First-principles data

DD-PBE0 on HSE06 geometries run on diamond (carbon), S_C-S_C complex, charge -1, spin 1/2, about Cs symmetry, nucleus: S with 5 C at 1.79 to 1.92 Å and 1 S at 2.35 Å, part of the defect, 2.35 Å from the atom with the most spin finished: ³³S quadrupolar coupling constant C_Q = 16.3 MHz, spin-up minus spin-down electron count in the atom's Voronoi cell = 0.020 electrons
r2SCAN+rVV10 run on bare Mo(110), band of the bend of CH bonded to two C and two Mo (mixed with the C-C stretch of CH bonded to two C and two Mo; the highest in wavenumber of 5 such; one mode per cell) at the reacting site after the step C5H5* → C5H4* + H* (earlier: Cp is adsorbed alone), 1.1 nm² cell (remark: the product may have lower forms) finished: fraction of the band's vibrational character from the assigned motion = 46 %
B3LYP-D4/C-PCM with no outer waters run on aqueous [WO2(C7H4O3)(OH)(H2O)]⁻, distorted octahedral, singlet, ligand bound by 1 carboxyl O and 1 phenolic O; ligand, in any protonation state: salicylate finished: highest harmonic vibrational frequency = 3834 1/cm
r2SCAN run on α-Al2O3 [R-3c], Pt on Al's site, net spin 2 μB at charge -1 and 1 μB at charge -2 (remark: one charge is never the lowest (negative U)) finished: ΔQ (-1/-2) = 8.78 amu^½ Å, largest atomic displacement between the -1 and -2 charge states = 0.60 Å
PBEsol on rescaled r2SCAN geometries run on platinum [Fm-3m, cubic], P_i center, under 1 bar each of PH3 and H2, if no compound forms (remark: not checked against measurements; run without spin, though r2SCAN would give the crystal moments) finished: log10 of the phosphorus solubility (atoms per host atom) at 100 °C = -9.6, log10 of the phosphorus solubility (atoms per host atom) at 400 °C = -5.1, log10 of the phosphorus solubility (atoms per host atom) at 800 °C = -2.9
PBEsol run on layered hexagonal (held flat) GaN with Be on 8.33% of the cation sites and Sn on 8.33% of the cation sites, stress-free, one quasi-random Ga40Be4Sn4N48 cell (remark: not checked against measurements) finished: energy relative to the wurtzite phase = 409.6 meV per formula unit
HSE06 (partly with r2SCAN force constants) + T-matrix run on diamond cubic silicon [Fd-3m, cubic], Si vacancy, charge +2 (remark: not checked against measurements; the change in the bonds probably reaches beyond the atoms calculated; from a small supercell, whose images affect the defect strongly; a lower structure may have been missed; this charge state may not be the stable one; rough, as an atom is too loosely held to be harmonic) finished: f_res,min from the phonon scattering phase shifts, sharp or broad resonance = 1.9 THz
optB86b-vdW on r2SCAN geometries run on Ni3Si [Pm-3m], V on Ni's site (remark: not checked against measurements) finished: V impurity formation energy, referenced to bulk V and bulk Ni = 0.60 eV
r2SCAN+rVV10 on rev-vdW-DF2 geometries run on hydroxylated rutile SnO2(110), with 4.7 terminal OH and 4.7 bridging OH per nm², ordered monolayer of the aminosilane C16H37NSi (O-H* + R-SiMe2(NMe2) → O-SiMe2R* + HNMe2, R = dodecyl) (remark: this kind of calculation missed its lab check; sensitive to the slab's thickness) finished: grafting density that minimizes the energy per molecule (candidates 2.33 and 3.11) = 2.33 molecules/nm²
HSE06 run on wurtzite InN [P63mc], Nb on In's site (remark: a further charge may be stable; this method missed its lab check) finished: highest stable charge q = 2 e, lowest stable charge state = 0.00 e
PBEsol run on (111)-oriented BaTiO3/BaZrO3 perovskite superlattice, 1 and 1 cation planes in turn, stress-free, space group Fm-3m, pseudocubic axes a ≤ b ≤ c, single domain at 0 K and fixed strain (remark: the same calculation in r2SCAN+rVV10 missed its lab check) finished: finite-field dielectric constant along the stacking direction between ±1 MV/cm = 112, field-induced out-of-plane polarization at 1 MV/cm = 9.86 μC/cm2, stored energy density at an out-of-plane field of 1 MV/cm = 4.70 J/cm³
HSE06 run on As-on-Ga substitution close to the HfO2/GaAs(110) heterointerface, 1.1 Å into the GaAs from interface 2, the lower (110) face of GaAs against HfO2, at a site bonded to 3 As + 1 O (remark: one site in one model; includes a wider rearrangement of the stack; not converged with the cell's size; this method missed its lab check) finished: effective correlation energy U for defect charge q = 0 = 1.30 eV
r2SCAN+rVV10 run on fluorinated beta-Ga2O3(010), 11.6 F/nm², ligand transfer F* + SiH2Cl2 → Cl* + SiH2FCl, which hands Cl to a top Ga atom (originally bonded to 3 F and 2 O), 1.37 nm² cell (remark: this method missed its lab check on barriers; a lower path may exist; the surface is metastable, as it has a lower form) finished: activation barrier relative to the adsorbed state = 0.10 eV, transition-state energy relative to the separated reactants = -0.78 eV, reverse barrier from the adsorbed products = 0.17 eV
r2SCAN+rVV10 on r2SCAN geometries run on titanium disilicide [Cmcm, orthorhombic], decohesion between adjacent (011) planes, C49 structure, axes a < c < b, a corrugated cut whose sides interlock by 0.40 Å, with Si outermost on both sides (remark: not checked against measurements; this cut was chosen for its relaxed work, and a flat one may break fewer bonds) finished: rigid decohesion energy (sum over both surfaces, no relaxation) = 4.17 J/m^2, ideal cleavage strength (rigid separation, estimated at the opening where the r2SCAN stress peaks) = 34.5 GPa
DD-PBE0 on r2SCAN geometries run on interstitial Ge in a-Si:H with 10 at.% H, mean over cells' lowest sites (remark: not checked against measurements; a learned potential made the glass; charge or spin leaves the guest in some cells; an electronic state is unsure; a charge between them is left out, as it didn't stay on the guest) finished: E(2+/0) - E_VBM = 0.32 eV
RPBE//rev-vdW-DF2 run on NiCp adsorbed on Al-terminated Ni2Al3(10-11) (remark: the same calculation in rev-vdW-DF2 missed its lab check) finished: energy of formation from Ni(s), CH4(g) and H2(g) = 4.66 eV